Calculated properties

## Br₂Ca₂O₅Ti₂ in I4/mmm
r2SCAN+rVV10 results
mean electron mass: 0.92 electron masses

## CsCuF₅Pd in Imma
r2SCAN results
mean electron mass: 12.00 electron masses

## O₈P₂RhSr in C2/m
r2SCAN results
mean electron mass: 7.80 electron masses

## Br₄CsKPd in Pmmm
r2SCAN+rVV10 results
mean electron mass: 0.98 electron masses

## Cl₇RbSn₃ in C2/m
r2SCAN+rVV10 results
mean electron mass: 0.53 electron masses

## Br₄NdTl in C2/c
r2SCAN+rVV10 results
mean electron mass: 3.30 electron masses

## VF₃·2H₂O in P2₁/c
r2SCAN+U+rVV10 results
mean electron mass: 39.00 electron masses

## K3Na3MnBr8 in R-3m
r2SCAN+U+rVV10 results
mean electron mass: 0.40 electron masses

## CaTi2O5 in C2
r2SCAN results
mean electron mass: 1.20 electron masses

## europium thioaluminate in Cccm
r2SCAN results
mean electron mass: 0.67 electron masses

## F₆Fr₃Rh in Fm3̄m
r2SCAN results
mean electron mass: 2.80 electron masses

## Ba₄P₄Ti in P4̄3n
r2SCAN+rVV10 results
mean electron mass: 1.40 electron masses